Calculated properties

Task: estimate the r2SCAN result for ordered Zr₅Mo₀.₅W₀.₅ (P1̄, triclinic).
Answer: average nearest-neighbor distance around W (CN = 8) 2.866 Å